optB86b-vdW run on Zn3CdHg2S6 [P1] (remark: doubtful: it includes the strain energy of another functional's geometry) finished: heat of formation = -0.62 eV/atom
rev-vdW-DF2 run on AlCuLa [P-6m2] finished: theoretical band gap = 0.00 eV